First-principles data

Sr3BiO3I3 in R-3 / r2SCAN+rVV10 / D_calc: 3.98 g/cm3 / energy relative to the most stable decomposition products: 246 meV/atom / cohesive energy: 4.13 eV per atom
diphosphorus pentoxide in C2 / r2SCAN+rVV10 / D_calc: 2.82 g/cm3 / cohesive energy: 5.17 eV per atom; vs experiment: P4O10 (hexagonal, R3c): density 2.28 g/cm³; P4O10 (phase not stated): cohesive energy 6734.3 kJ/mol, or 4.9855 eV per atom (enthalpy of atomisation at 298 K)